First-principles data

r²SCAN gives amorphous silicon-selenium (48 at.% Si and 52 at.% Se) (remark: a learned potential made the glass) a static relative permittivity of 7.904.
r²SCAN predicts that a-Ba15.1B14.2Al13.8O57 (remark: a learned potential made the glass) has a static relative permittivity of 9.765.
r²SCAN gives amorphous Zr67Ti33 oxide (remark: a learned potential made the glass) a static relative permittivity of 25.392.
r²SCAN predicts that amorphous Hf$_{0.79}$Y$_{0.21}$O$_{0.832}$N$_{0.709}$ (remark: a learned potential made the glass) has a static relative permittivity of 23.266.